Computed values

| crystal | space group | case | theory | remark | calculated energy gap [eV] | expt. |
|---|---|---|---|---|---|---|
| TaWC₂ (tantalum tungsten carbide) | - | (112̄0)-oriented slab, with a thickness of about 7 Å | DFT-HSE06 | - | 0.00 | - |
| DyMn₂Ge₂ (dysprosium manganese germanide) | I4/mmm, No. 139 | - | DFT-HSE06 | - | 0.00 | - |
| Mg₂TaN₃ (magnesium tantalum nitride) | C2/c, No. 15 | - | BLYP | - | 1.74 | - |
| ZnBa₂AsSb | P2₁/m, No. 11 | - | DFT-HSE06 | - | 0.97 | - |
| Sc₄S (scandium sulfide) | R3̄m, No. 166 | (101̄1) surface plane, film thickness 11.7 Å | DFT-HSE06 | - | 0.00 | - |
| ordered PdSe₀.₅S₀.₅ | P4₂, No. 77 | - | DFT-HSE06 | - | 0.53 | - |
| intermetallic Ag₄Al₃ | Immm, No. 71 | - | r2SCAN+SOC | - | 0.00 | - |
| RbLi₂InCl₆ (rubidium lithium indium chloride) | R3̄, No. 148 | (112̄0) surface plane, film thickness 6.4 Å | HSEsol+SOC | - | 4.69 | - |
| cobalt(II) pyrophosphate(010) surface | P2₁/c, No. 14 | film thickness 14.5 Å | DFT-HSE06 | not the ground state | 4.49 | - |
| TiVO₄ (titanium vanadium oxide) | P2₁/m, No. 11 | (010) surface plane, film thickness 9.2 Å | DFT-HSE06 | - | 2.41 | - |
| SnAt₂ | P6₃mc, No. 186 | freestanding sheet, 3 layers thick | N12-SX | - | 1.82 | - |
| intermetallic TiNbVIr | - | (110)-oriented slab, thickness of about 13 Å, with substitution of the outermost Ir by Ru | DFT-HSE06 | - | 0.00 | - |
| intermetallic CoPdAu₂Ni₃ | Imm2, No. 44 | - | DFT-HSE06 | - | 0.00 | - |
| InHgTeI | P3m1, No. 156 | - | HSE06+D3(BJ) | - | 1.43 | - |
| KSrSb | P63/mmc | (11-20) surface, 11.5 Å film | DFT-HSE06 | - | 0.62 | - |
| intermetallic Ta₂W₄Mo(010) surface | Cm, No. 8 | film thickness 4.5 Å | r2SCAN+SOC | - | 0.00 | - |
| Mg2YAs2 | - | (11-20) film, about 11 Å thick (on the ordered crystal's own axes), with Cd for the outermost Mg | DFT-r2SCAN | - | 0.00 | - |
| Sc₃Zn₄Si₂ (scandium zinc silicide) | P6̄2m, No. 189 | (101̄0) surface plane, film thickness 11.1 Å | HISS | - | 0.00 | - |
| Sc₄AuSe₃ (scandium gold selenide) | P2/c, No. 13 | (110) surface plane, film thickness 9.8 Å | HISS | - | 0.00 | - |
| intermetallic RuRh₄(001) surface | I4/m, No. 87 | film thickness 5.7 Å | DFT-HSE06 | - | 0.00 | - |
| intermetallic Sr₂PdIn₂Sn₄ | I4/mmm, No. 139 | - | DFT-HSE06 | - | 0.00 | - |
| In3Ga2AsSb4 | Cm | (010) surface, 6.7 Å film | PBEsol+D3(BJ) | - | 0.25 | - |
| HfRhPtIn | - | (100) film, about 8 Å thick, with Ga for the outermost In | DFT-HSE06 | - | 0.00 | - |
| AuKSeS | I4/m, No. 87 | - | v2-sregTM | - | 1.15 | - |
| LiBaP (lithium barium phosphide) | P6₃/mmc, No. 194 | (112̄0) surface plane, film thickness 4.5 Å | DFT-r2SCAN | - | 0.46 | - |
| CoPt3 | - | (111) film, about 11 Å thick | HSE03 | - | 0.00 | - |
| NiSe | - | (110) film, about 9 Å thick, with S for the outermost Se | DFT-HSE06 | - | 0.00 | - |
| ordered In₀.₂Ga₀.₈P₀.₈As₀.₂(112̄0) surface | R3m, No. 160 | film thickness 7.9 Å | DFT-HSE06 | - | 1.89 | - |
| CuFeSb (copper iron antimonide) | R3m, No. 160 | (112̄0) surface plane, film thickness 6.1 Å | SOGGA | - | 0.00 | - |
| ordered In₀.₂Al₀.₆Ga₀.₂Sb | Cm, No. 8 | - | GW (G0W0 from r2SCAN) | - | 1.48 | - |
| intermetallic Pd₃Cu₂In(010) surface | Cmmm, No. 65 | film thickness 12.3 Å | DFT-HSE06 | - | 0.00 | - |
| B19 RhMo(001) surface | - | film thickness 9.6 Å | HISS | - | 0.00 | bulk RhMo (phase not stated): band gap 0 eV (a metal, no gap) |